the reaction Al(EtCp)(CH3)* → Al(EtCp)* + CH3* on Al-terminated Ni2Al3(10-11) was studied in rev-vdW-DF2 (remark: the barrier may be too low, as DFT didn't follow the whole path), where its Al-C distance in the transition state (breaking bond) equals 2.61 Å, its magnitude of the transition state's imaginary frequency (rigid slab) equals 57 cm-1, its net Bader charge on the adsorbate in the transition state equals -0.82 e and its zero-point correction to the forward barrier equals 0.05 eV.
Within rev-vdW-DF2, the reaction AlH(CH3)* → AlH* + CH3* on Al/Cu-terminated η2-CuAl(001) (axes b < c < a) (remark: the barrier may be too low, as DFT didn't follow the whole path) is found to have a Al-C distance in the transition state (breaking bond) of 3.16 Å, a magnitude of the transition state's imaginary frequency (rigid slab) of 39 cm-1, a net Bader charge on the adsorbate in the transition state of -0.73 e and a zero-point correction to the forward barrier of -0.03 eV.
Within rev-vdW-DF2, Al(CH3)3Cl(ads) → Al(CH3)2Cl(ads) + CH3(ads) on Al-terminated ZrAl3-type ZrAl3(110) is found to have a Al-C distance in the transition state (breaking bond) of 3.11 Å, a magnitude of the transition state's imaginary frequency (rigid slab) of 63 cm-1, a net Bader charge on the adsorbate in the transition state of -0.87 e and a zero-point correction to the forward barrier of -0.01 eV.
the elementary step Al(Me-amd)(CH3)* → Al(Me-amd)* + CH3* on the Cu(111) surface (Me-amd: N,N'-dimethylacetamidinate) was studied in rev-vdW-DF2, where its Al-C distance in the transition state (breaking bond) equals 2.98 Å, its magnitude of the transition state's imaginary frequency (rigid slab) equals 85 cm-1, its net Bader charge on the adsorbate in the transition state equals 0.70 e and its zero-point correction to the forward barrier equals -0.02 eV.